First-principles data

compound & symmetry & case & theory & remark & result & observed \\
\hline
AlN & P63/mmc & - & optB88-vdW & - & orientationally averaged effective hole mass (harmonic average) 1.911 m_0 & - \\
Lu2AlGaO6 & Cm & - & DFT (PBEsol) & doubtful & orientationally averaged effective hole mass (harmonic average) 1.134 m_0 & - \\
w-BN & P63mc & +2.4% uniaxial strain along [1-100] & revPBE & - & orientationally averaged effective hole mass (harmonic average) 0.696 m_0; strain energy per atom 9.108 meV atom⁻¹; applied uniaxial stress (σ > 0 for tension) 20.12 GPa & - \\
ordered Sn₀.₂₅Si₀.₇₅O₂ & Pmm2, No. 25 & +2% strain along [001], no Poisson relaxation & DFT (PBE) & - & orientationally averaged effective hole mass (harmonic average) 1.382 m_0; strain energy per atom 6.373 meV atom⁻¹; applied uniaxial stress (σ > 0 for tension) 10.89 GPa & - \\
GaInN₄ScY & P2/m, No. 10 & - & GLLB-SC & - & orientationally averaged effective hole mass (harmonic average) 0.587 m_0 & - \\
defect chalcopyrite zinc gallium selenide & I4̄, No. 82 & shear strain of +1.5% between the [110] and [001] directions & DFT (PBEsol) & - & orientationally averaged effective hole mass (harmonic average) 0.267 m_0; strain energy per atom 0.596 meV atom⁻¹; shear stress 0.540 GPa & - \\
BaSrIn2O5 & Cc & +1% uniaxial strain along [100] & DFT (PBE) & doubtful & orientationally averaged effective hole mass (harmonic average) 0.763 m_0 & - \\
Ga₂LuO₆Sc & P3̄m1, No. 164 & - & WC & - & orientationally averaged effective hole mass (harmonic average) 1.118 m_0 & - \\
AlGaLa₂O₆ & C2/m, No. 12 & biaxially strained by +1% in the (001) plane, cell otherwise fixed & DFT (LDA) & doubtful & orientationally averaged effective hole mass (harmonic average) 1.512 m_0 & - \\
C₂O₆Sn & C222, No. 21 & - & SCAN & - & orientationally averaged effective hole mass (harmonic average) 2.464 m_0 & - \\
8H-SiC & P63mc & +1.5% biaxial strain in the (0001) plane & DFT (PBE) & - & orientationally averaged effective hole mass (harmonic average) 0.500 m_0; strain energy per atom 7.472 meV atom⁻¹; half-trace of the in-plane stress tensor (compression negative) 8.123 GPa & unstrained SiC (phase not stated): hole mass = 1 m_e (mean value) \\
tin dioxide & P6₃22, No. 182 & - & DFT (LDA) & doubtful & orientationally averaged effective hole mass (harmonic average) 3.689 m_0 & - \\
CuH₁₂N₂O₆Si & P1̄, No. 2 & - & DFT (r2SCAN) & - & orientationally averaged effective hole mass (harmonic average) 1.887 m_0; maximum atom-resolved spin moment 0.655 μ_B & - \\
ordered Hf₀.₅Ti₀.₅O₂ & P4̄m2, No. 115 & at a pressure of 12 GPa & GLLB-SC & doubtful & orientationally averaged effective hole mass (harmonic average) 1.639 m_0 & - \\
ordered Ga₀.₅Al₀.₅P & Pmc2₁, No. 26 & shear strain of +2.25% between the [010] and [001] directions & GLLB-SC & - & orientationally averaged effective hole mass (harmonic average) 0.388 m_0 & - \\
GeSiO4 & Cmmm & - & PW91 & - & orientationally averaged effective hole mass (harmonic average) 1.302 m_0 & - \\
cubic RbPbBr3 & Pm-3m & - & DFT (r2SCAN) & - & orientationally averaged effective hole mass (harmonic average) 0.171 m_0 & - \\
Mg₂S₆TiZr & R3, No. 146 & - & DFT (PBE) & - & orientationally averaged effective hole mass (harmonic average) 0.635 m_0; VRH shear modulus G 31.53 GPa; aggregate Young's modulus Y (VRH) 82.58 GPa; elastic stiffness coefficient c11 120.5 GPa; elastic stiffness coefficient c12 55.75 GPa & - \\
AuInS₃ & C2/c, No. 15 & - & RPBE+D3 & - & orientationally averaged effective hole mass (harmonic average) 1.918 m_0 & - \\
AgRb₅Te₃ & P6̄2m, No. 189 & - & DFT (PBEsol) & doubtful & orientationally averaged effective hole mass (harmonic average) 2.578 m_0 & - \\
Cd₇S₅Se₂ & I4̄m2, No. 119 & shear strain of +2.25% between the [001] and [110] directions & DFT (PBEsol) & - & orientationally averaged effective hole mass (harmonic average) 0.247 m_0; strain energy per atom 0.999 meV atom⁻¹; shear stress 0.549 GPa & - \\
BaGa₂O₆Zr & P4/mmm, No. 123 & - & DFT (PBE) & - & orientationally averaged effective hole mass (harmonic average) 1.103 m_0 & - \\
CaCu₂O₄ & I4₁/a, No. 88 & biaxially strained by -4.5% in the (001) plane & BLYP+D3 & doubtful & orientationally averaged effective hole mass (harmonic average) 3.415 m_0 & - \\
zinc pyroarsenate & C2/m, No. 12 & biaxially strained by +2% in the (010) plane & DFT (r2SCAN) & - & orientationally averaged effective hole mass (harmonic average) 1.525 m_0; strain energy per atom 4.785 meV atom⁻¹; half-trace of the in-plane stress tensor (compression negative) 3.362 GPa & - \\